MACE-MPA-0 (machine-learned potential) run on Mn2AlO6 in P-31m, no. 162, (10-10) slab, t_film = 8.1 Å finished: surface energy = 1.75 J/m2
r2SCAN meta-GGA run on Al5AsSb4 in Imm2, no. 44, (100) slab, t_film = 8.6 Å finished: surface energy = 0.66 J/m2
r2SCAN meta-GGA run on Mg2GaBiO6 in R3, neutral Ga vacancy, 40-atom cell, from the pure elements finished: formation energy = 10.02 eV
HSE06 hybrid DFT run on Zr2Ni7 in C2/m, no. 12, (001) slab, t_film = 6.0 Å finished: work function = 4.81 eV
DFT (PBEsol) run on Cd5S4Se in R-3m, no. 166, neutral S vacancy (site 1 of 2), pure-element reservoirs, 30-atom supercell finished: formation energy = 2.18 eV
DFT (PBEsol) run on FePtCu2 in I-4m2, no. 119 finished: bulk modulus = 199 GPa
r2SCAN meta-GGA run on Ta8Rh in I4/mmm, no. 139 finished: volume = 17.4 Å³/atom
DFT-LDA run on vacancy-ordered double perovskite Cs2SnBr6 in Fm-3m, no. 225 finished: calculated band gap = 1.12 eV
HISS run on ScW in P4/nmm, no. 129, (101) slab, t_film = 11.8 Å finished: work function = 3.80 eV
r2SCAN+D3(BJ)-ATM run on CrVO4-type AlPO4, Sn atom occupying a P lattice site, substitution level 1/8 finished: substitution energy = 7.07 eV
PBEsol+U run on CaMn2NAs in Cmcm, no. 63 finished: largest spin moment on one atom = 4.099 μB
SevenNet-0 (machine-learned potential) run on YNbN2 in Pnma, no. 62, (100) slab, t_film = 11.2 Å finished: surface energy = 1.86 J/m2
DFT (PBEsol) run on Ga3N2As in P3m1, Cd substituting for Ga (site 3 of 6), 1 in 18 finished: density of states within about 0.4 eV of the Fermi level = 0.085 states/eV per atom
DFT (PBEsol) run on CeFe2P2 in I4/mmm, no. 139 finished: density of states within about 0.4 eV of the Fermi level = 1.436 states/eV per atom
r2SCAN meta-GGA run on LiCaAs, (001)-cut slab, t ≈ 8 Å, outermost Ca atoms replaced with Sr finished: ionization energy = 2.12 eV
r2SCAN+rVV10 run on TaSnPtS6 in P1, no. 1 (remark: doubtful: the cell's symmetry or starting geometry may have kept it from a lower structure) finished: density of states within about 0.4 eV of the Fermi level = 0.322 states/eV per atom
DFT (PBEsol) run on Nb3Cr in Fm-3m, (110) surface, 11.2 Å film finished: work function = 4.59 eV
r2SCAN meta-GGA run on BaSr2Mg in C2/m, no. 12, neutral interstitial C, pure-element reservoirs, 32-atom supercell finished: formation energy = 1.27 eV
HSE12s run on CuCo3Al2 in P4/mmm, no. 123 (remark: doubtful: the cell isn't fully relaxed) finished: volume = 12.8 Å³/atom
DFT (PBEsol) run on Pt7ZnSi2 in I4/mmm, no. 139 finished: density of states within about 0.2 eV of the Fermi level = 0.410 states/eV per atom, shear modulus (Hill average) = 78.83 GPa, Young's modulus (Hill average) = 212.6 GPa, elastic constant C11 = 324.0 GPa, elastic constant C12 = 205.7 GPa, elastic constant C13 = 178.8 GPa
r2SCAN meta-GGA run on Fe5Pt5Pd2 in C2/m, no. 12, (100) slab, t_film = 18.1 Å (remark: doubtful: it includes the strain energy of another functional's geometry) finished: surface energy = 2.11 J/m2
r2SCAN meta-GGA run on Cs2PdTe2 in Immm, no. 71 finished: calculated smallest direct gap = 1.520 eV
mBEEF run on CaPb2Br6, two-dimensional structure finished: electron affinity = 3.88 eV
r2SCAN0 run on Cu2ZnSiS4 in Pc, no. 7, Bi atom occupying a Si lattice site, substitution level 1/4 finished: calculated widest gap near the Fermi level = 2.024 eV, calculated gap between filled and empty levels = 1.470 eV, net spin moment of the cell = 0.998 μB, largest spin moment on one atom = 0.158 μB; vs experimental value: undoped Cu2ZnSiS4 (orthorhombic wurtz-stannite, Pmn21): optical gap 3.25 eV (optical band edge)